First-principles data

When a PtPd3Au2(110) slab (P4/mmm, no. 123) (11.9 Å film) is calculated with HSE, the electronic density of states near the Fermi level (within about 0.2 eV) is 0.698 states/eV per atom. We ran r²SCAN on Ga substituting for Zn (site 4 of 5) in MgHg2Zn5S8 (P3m1) (1 in 15) and found that its a-axis lattice constant is 3.914 Å, its c is 26.07 Å, its average distance from the dopant site to its 4 nearest neighbors is 2.346 Å and its volumetric strain based on volume per atom is 0.875 %. When a neutral Au-on-Sc antisite in Sc2PdAu (P4/mmm) (32-atom cell, from the pure elements) is calculated with GGA-PBEsol, the defect formation energy is 0.39 eV. When CsRbAg6Te4 (C2/m, no. 12) is calculated with HSE, the theoretical E_gap is 2.73 eV. We ran HSE on a Ba6NiAu(11-20) slab (P-31c, no. 163) (7.7 Å film) (remark: doubtful: it includes the strain energy of another functional's geometry) and found that its surface energy is 0.41 J m⁻². We ran r²SCAN+rVV10 on a Fe4CoAl(101) slab (P4/mmm, no. 123) (10.7 Å film) and found that its electronic density of states near the Fermi level (within about 0.2 eV) is 0.546 states/eV per atom, its degree of spin polarisation around EF is -46.31 % and its largest local spin magnetic moment μ_spin is 3.157 μB. We ran AM05 on Sn-site As (As_Sn) in La9AlSn2 (P4/mmm, no. 123) (1 in 4) and found that its electronic density of states near the Fermi level (within about 0.4 eV) is 1.208 states/eV per atom. When Ga-site Fe (Fe_Ga) in Ti2GaN MAX phase (1 in 8) is calculated with r²SCAN (remark: doubtful), the net spin magnetic moment per cell is 1.539 μB. We ran r²SCAN+D3(BJ)-ATM on an YScN2(110) slab (I4_1/amd, no. 141) (9.9 Å film) and found that its theoretical E_gap is 1.09 eV. When a slab cut parallel to the (100) plane of RuIn3 (about 10 Å thick) is calculated with r²SCAN, the work function is 4.07 eV. When a Co2Cu5(100) slab (Immm, no. 71) (3.7 Å film) is calculated with r²SCAN, the magnetization M is 0.56 μB/atom. We ran r²SCAN+rVV10 on Co-site Zn (Zn_Co) (site 4 of 4) in Co8Ge5Si3 (R3, no. 146) (1 in 16) and found that its substitution energy E_sub is 1.67 eV.